VMo4 (space group No. 166) / MGGAC / density of states within about 0.2 eV of the Fermi energy: 0.516 states/eV per atom
CaCuGe (space group No. 187) / r2SCAN (remark: doubtful) / density of states within about 0.2 eV of the Fermi energy: 0.327 states/eV per atom / average Fermi velocity: 6.766 10⁵ m/s